Computed values

Calculations on tetragonal Mn₃Ga with r2SCAN+rVV10 yield a volume of 13 Å^3/atom.